Simulation summary

Zr2V3Si (P63/mmc)
functional: DFT-r2SCAN
σ_abs/V for a small spherical nanoparticle in water at λ = 400–700 nm: 13 μm²/μm³
σ_abs/V for a small spherical nanoparticle in water at λ = 700–1350 nm: 4.3 μm²/μm³

tetragonal NdAuSb2 (No. 129)
functional: r2SCAN+rVV10
σ_abs/V for a small spherical nanoparticle in water at λ = 400–700 nm: 12 μm²/μm³
σ_abs/V for a small spherical nanoparticle in water at λ = 700–1350 nm: 5.1 μm²/μm³

rhombohedral BaCaZn17 (No. 160)
functional: DFT-r2SCAN
σ_abs/V for a small spherical nanoparticle in water at λ = 400–700 nm: 9.2 μm²/μm³
σ_abs/V for a small spherical nanoparticle in water at λ = 700–1350 nm: 3.4 μm²/μm³

tetragonal TaNbRh2 (No. 123)
functional: DFT-r2SCAN
σ_abs/V for a small spherical nanoparticle in water at λ = 400–700 nm: 10 μm²/μm³
σ_abs/V for a small spherical nanoparticle in water at λ = 700–1350 nm: 5.7 μm²/μm³

tetragonal TaPd2Cu (No. 139)
functional: DFT-r2SCAN
σ_abs/V for a small spherical nanoparticle in water at λ = 400–700 nm: 9.0 μm²/μm³
σ_abs/V for a small spherical nanoparticle in water at λ = 700–1350 nm: 4.4 μm²/μm³

hexagonal Zr5Sn3Si (No. 193)
functional: DFT-r2SCAN
σ_abs/V for a small spherical nanoparticle in water at λ = 400–700 nm: 14 μm²/μm³
σ_abs/V for a small spherical nanoparticle in water at λ = 700–1350 nm: 5.0 μm²/μm³

hexagonal Sc2CrFe3 (No. 194)
functional: DFT-r2SCAN
σ_abs/V for a small spherical nanoparticle in water at λ = 400–700 nm: 14 μm²/μm³
σ_abs/V for a small spherical nanoparticle in water at λ = 700–1350 nm: 5.0 μm²/μm³

La5MgS8 (I-4)
functional: DFT-r2SCAN
σ_abs/V for a small spherical nanoparticle in water at λ = 400–700 nm: 2.0 μm²/μm³
σ_abs/V for a small spherical nanoparticle in water at λ = 700–1350 nm: 3.4 μm²/μm³